Calculated properties

Formula  Symmetry  Functional  ΔE_mix vs. I-42d ZnCN2 and I-42d MgCN2 [meV per atom]
MgZnC2N4  I212121, no. 24  HSE06 hybrid DFT  0.211